DFT results

[TASK] fully strained Al₀.₅Ga₀.₅N on GaN(0001), interface 1, the Ga face, (0001), of GaN against Al0.5Ga0.5N (remark: the alloy is an ordered stand-in; the same calculation in HSE06 missed its lab check): valence band offset (VBM of GaN less that of Al0.5Ga0.5N) = 0.37 eV